Simulation summary

RPBE gives the Hf<sub>6</sub>TiN<sub>8</sub> (212) surface (P-1, no. 2) a RPBE-calculated hydrogen adsorption energy ΔE_H* of -0.09 eV. r²SCAN predicts that KAl<sub>3</sub>O<sub>5</sub> (P2<sub>1</sub>2<sub>1</sub>2<sub>1</sub>, no. 19) has a total magnetic moment per atom of 0.0 μB per atom. RPBE predicts that the (001) surface of Ni5Te3 (Pmmn) (slab: large) has a RPBE-calculated fluorine adsorption energy ΔE_F* of 0.22 eV. r²SCAN gives Y<sub>11</sub>N<sub>13</sub> (P4/mmm, no. 123) a total magnetic moment per atom of 0.0 μB per atom. r²SCAN gives CdZn<sub>3</sub>O<sub>4</sub> (P6<sub>3</sub>mc, no. 186) a total magnetic moment per atom of 0.0 μB per atom. HSE06 gives KSc(CO<sub>3</sub>)<sub>2</sub> (R-3, no. 148) a theoretical minimum direct band gap of 5.81 eV. r²SCAN predicts that WRu<sub>2</sub>Ir (Pmm2, no. 25) has an enthalpy of formation of -0.2 eV/atom. r2SCAN+U predicts that Cu<sub>2</sub>B<sub>4</sub>O<sub>7</sub> (I4<sub>1</sub>cd, no. 110) has a shear elastic modulus of 33 GPa and a Young modulus of 85 GPa. RPBE predicts that Zr2AlN (P63/mmc) (compare: mixture) has a volume V from the Hammer–Hansen–Nørskov functional (RPBE) of 16.78 Å³/atom and a RPBE formation energy of -1.008 eV/atom. r²SCAN predicts that TaIrSn (P4<sub>2</sub>/mmc, no. 131) has a shear elastic modulus of 85 GPa and a Young modulus of 223 GPa. r²SCAN gives MgPd<sub>4</sub> (I4/m, no. 87) a calculated density of 9.87 g cm⁻³, an E<sub>compound</sub> − E<sub>competing</sub> phases of 1 meV per atom, a cohesive energy (E<sub>coh</sub>) of 4.01 eV/atom and a density of states at the Fermi level of 0.99 per eV per atom. r2SCAN+rVV10 predicts that Cd<sub>3</sub>BeSe<sub>4</sub> (P-43m, no. 215) has a cell volume per atom of 25 Å³/atom. r2SCAN+U+rVV10 gives the LuCuO<sub>3</sub> (201) surface (Pnma, no. 62) a γ<sub>surf</sub> of 1.6 J/m². r²SCAN predicts that alpha-BaZr(PO<sub>4</sub>)<sub>2</sub> (C2/m, no. 12) has a shear elastic modulus of 36 GPa and a Young modulus of 91 GPa. RPBE predicts that the IrPt<sub>4</sub>Cu<sub>9</sub>Ga<sub>2</sub> (111) surface (I4/mmm, no. 139) has a RPBE-calculated carbon adsorption energy ΔE_C* of 1.93 eV. r2SCANh gives Ag47SbS24 (Amm2) a total magnetic moment per atom of 0.0 μB per atom.